Task: estimate the PET-OMat-S (machine-learned potential) result for Nb2TiVS8 (Cm) (+3% biaxial strain in the (001) plane).
Answer: energy relative to the unstrained cell 10.09 meV/atom and mean in-plane stress, positive in tension 2.611 GPa

Task: estimate the PET-OMAD-S (machine-learned potential) result for Ga3AsSb2 (I-4m2).
Answer: energy of formation -0.17 eV/atom

Q: What does rev-vdW-DF2 give for Ge$_2$SSe (P2$_1$/c)?
A: The volume is 22.2 Å³/atom.

Task: estimate the GGA-PBEsol result for the Ce-Ag-Ga compound CeAg₂Ga₂ (I4/mmm, No. 139).
Answer: net moment 0.12 μB/atom

Q: What does PW91 give for GeSiS2Se2 (C2) (remark: doubtful)?
A: The hole mass (harmonic mean over directions) is 1.060 m_e.

Task: estimate the r2SCAN+D4 result for InGaAl₂Sb₄ (#25) (P = 2 GPa).
Answer: computed band gap 0.85 eV

Task: estimate the GGA-PBEsol result for the Li-Ag compound Li$_2$Ag (P6/mmm).
Answer: energy of formation -0.15 eV/atom

Task: estimate the r2SCAN+D3(BJ) result for SSe$_3$SnZr (P3m1) (+2.4% biaxial strain parallel to (0001)).
Answer: computed band gap 0.81 eV

Q: What does PBE+D3(BJ) give for VW2NbS8 (Pmm2) (-0.8% biaxial strain in the (010) plane)?
A: The volume is 17.3 Å³/atom.

Task: estimate the PET-OMat-S+D3(BJ) (machine-learned potential) result for hafnium zirconium titanium oxide (HfZr$_2$TiO$_8$) (Cm) (+1.5% biaxial strain parallel to (010)).
Answer: volume 13.8 Å³/atom

Q: What does PET-OMat-S (machine-learned potential) give for cadmium zinc sulfide (CdZnS$_2$) (P3m1) (-3% biaxial strain parallel to (0001))?
A: The volume is 22.2 Å³/atom.

Task: estimate the GLLB-SC result for Ga$_2$SSe (P-6m2).
Answer: hole mass (harmonic mean over directions) 0.366 m_e